DFT results

| Compound | Symmetry | System | Functional | Remark | Enthalpy relative to the C2/m structure [meV/atom] |
|---|---|---|---|---|---|
| CrBr2 | P42/mnm | at 3 GPa | r²SCAN+rVV10 | doubtful: it includes the strain energy of another functional's geometry | 29.90 |